We ran r²SCAN+rVV10 on kagome potassium vanadium antimonide and found that its volume is 25.8 Å³/atom. When Pt₂Mg₃ (P6/mmm, No. 191) is calculated with r²SCAN+rVV10, the volume is 28.1 Å³/atom.